Simulation summary

* gas-phase dissociative electron attachment e⁻ + Si(allyl)(OMe)3 → Si(OMe)3 + allyl⁻: B2GP-PLYP-D3(BJ)//ωB97X-D3(BJ) (remark: not checked against measurements) 0 K thermochemical limit for the reaction 2.95 eV
* gas-phase dissociative electron attachment e⁻ + SnMe3(NEt2) → SnMe2(NEt2) + CH3⁻: PBE0-D3(BJ)//ωB97X-D3(BJ) (remark: not checked against measurements) 0 K thermochemical limit for the reaction 2.79 eV
* the gas-phase ion-pair formation e⁻ + ZnCl(dmae) → Zn(dmae)⁺ + Cl⁻ + e⁻, dmae: 2-dimethylaminoethoxo: r2SCAN-D4//ωB97X-D3(BJ) (remark: not checked against measurements) 0 K thermochemical limit for the reaction 7.78 eV
* gas-phase ion-pair formation e⁻ + ScCl2(NHMe) → ScCl(NHMe)⁺ + Cl⁻ + e⁻: PBE0-D3(BJ)//ωB97X-D3(BJ) (remark: not checked against measurements) 0 K thermochemical limit for the reaction 7.96 eV
* capture of a free electron by vapor-phase SnF$_2$(NH$_2$)$_2$ with dissociation to SnF$_2$(NH$_2$)⁻ + NH$_2$: ωB97M-V//ωB97X-D3(BJ) (remark: not checked against measurements) 0 K thermochemical limit for the reaction -0.15 eV
* gas-phase dissociative electron attachment e⁻ + ZnH(hmds) → ZnH + hmds⁻, hmds: bis(trimethylsilyl)amido: PBE0-D3(BJ)//ωB97X-D3(BJ) (remark: not checked against measurements) 0 K thermochemical limit for the reaction 1.44 eV
* gas-phase dissociative ionization e⁻ + SiH2F(NsBu2) → SiH2(NsBu2)⁺ + F + 2 e⁻: r2SCAN-D4//ωB97X-D3(BJ) (remark: not checked against measurements) 0 K thermochemical limit for the reaction 12.53 eV
* gas-phase dissociative ionization e⁻ + Ir(allyl)(CO) → Ir(allyl) + CO⁺ + 2 e⁻: PBE0-D3(BJ)//ωB97X-D3(BJ) (remark: not checked against measurements) 0 K thermochemical limit for the reaction 16.75 eV
* gas-phase dissociative electron attachment e⁻ + TaF5(PMe3) → TaF5⁻ + PMe3: B2GP-PLYP-D3(BJ)//ωB97X-D3(BJ) (remark: not checked against measurements) 0 K thermochemical limit for the reaction 0.29 eV
* gas-phase dissociative ionization e⁻ + SnMe(OMe)3 → SnMe(OMe)2⁺ + OCH3 + 2 e⁻: ωB97M-V//ωB97X-D3(BJ) (remark: not checked against measurements) 0 K thermochemical limit for the reaction 10.26 eV
* gas-phase ion-pair formation e⁻ + HfCl3(NMe2) → HfCl3⁺ + NMe2⁻ + e⁻: CCSD(T)//ωB97X-D3(BJ) (remark: not checked against measurements) 0 K thermochemical limit for the reaction 11.57 eV
* the gas-phase dissociative ionization e⁻ + RuF(OH) → Ru(OH)⁺ + F + 2 e⁻: r2SCAN-D4//ωB97X-D3(BJ) (remark: not checked against measurements) 0 K thermochemical limit for the reaction 12.93 eV
* gas-phase EI fragmentation pathway GeH$_2$(NH$_2$)$_2$ + e⁻ → [GeH$_2$(NH$_2$)]⁺ + NH$_2$ + 2e⁻: r2SCAN-D4//ωB97X-D3(BJ) (remark: not checked against measurements) 0 K thermochemical limit for the reaction 10.29 eV
* the gas-phase dissociative electron attachment e⁻ + GeHI → GeI + H⁻: B2GP-PLYP-D3(BJ)//ωB97X-D3(BJ) (remark: not checked against measurements) 0 K thermochemical limit for the reaction 2.15 eV
* the gas-phase dissociative electron attachment e⁻ + SiH(NEt2)2 → Si(NEt2)2 + H⁻: PBE0-D3(BJ)//ωB97X-D3(BJ) (remark: not checked against measurements) 0 K thermochemical limit for the reaction 1.38 eV
* the gas-phase dissociative electron attachment e⁻ + ZnCl2(OH2) → ZnCl(OH2) + Cl⁻: r2SCAN-D4//ωB97X-D3(BJ) (remark: not checked against measurements) 0 K thermochemical limit for the reaction 0.95 eV
* gas-phase dissociative electron attachment e⁻ + Hmmp → mmp⁻ + H, parent molecule: 1-methoxy-2-methyl-2-propanol, mmp: 1-methoxy-2-methyl-2-propoxyl radical: ωB97M-V//ωB97X-D3(BJ) (remark: not checked against measurements) 0 K thermochemical limit for the reaction 2.56 eV
* gas-phase dissociative electron attachment e⁻ + Si(nBu)F3 → Si(nBu)F2⁻ + F: PBE0-D3(BJ)//ωB97X-D3(BJ) (remark: not checked against measurements) 0 K thermochemical limit for the reaction 5.30 eV
* the gas-phase ion-pair formation e⁻ + SnBrI → SnI⁺ + Br⁻ + e⁻: CCSD(T)//ωB97X-D3(BJ) (remark: not checked against measurements) 0 K thermochemical limit for the reaction 6.95 eV
* dissociative attachment process e + GaHF → F⁻ + GaH in the gas phase: CCSD(T)//ωB97X-D3(BJ) (remark: not checked against measurements) 0 K thermochemical limit for the reaction 0.65 eV
* the gas-phase dissociative ionization e⁻ + MnOCl → MnO⁺ + Cl + 2 e⁻: ωB97M-V//ωB97X-D3(BJ) (remark: not checked against measurements; spin-contaminated) 0 K thermochemical limit for the reaction 12.36 eV
* gas-phase ion-pair formation e⁻ + In(CH2Ph)Cl2 → In(CH2Ph)Cl⁺ + Cl⁻ + e⁻: ωB97M-V//ωB97X-D3(BJ) (remark: not checked against measurements) 0 K thermochemical limit for the reaction 7.04 eV
* gas-phase EI fragmentation pathway AsH$_2$(NH$_2$) + e⁻ → [AsH$_2$]⁺ + NH$_2$ + 2e⁻: PBE0-D3(BJ)//ωB97X-D3(BJ) (remark: not checked against measurements) 0 K thermochemical limit for the reaction 12.13 eV
* dissociative ionization of gaseous IF$_4$ into IF$_3$ + F⁺ + 2 e⁻ by electron impact: ωB97M-V//ωB97X-D3(BJ) (remark: not checked against measurements) 0 K thermochemical limit for the reaction 19.25 eV